Calculated properties

Calculations on TaRuC₂ (tantalum ruthenium carbide) (P4/mmm, No. 123) with PET-OMat-S (machine-learned potential) yield a shear modulus (VRH average) of 99.82 GPa, a VRH Young's modulus of 269.6 GPa, a C11 of 438.2 GPa, a C12 of 330.9 GPa, a C13 of 154.7 GPa and a C33 of 553.5 GPa.
Calculations on ZnCd₂S₂Se (P3m1, No. 156) with DFT-PBEsol yield a shear modulus (VRH average) of 20.55 GPa, a VRH Young's modulus of 55.62 GPa, a C11 of 95.46 GPa, a C12 of 48.18 GPa and a C13 of 43.64 GPa.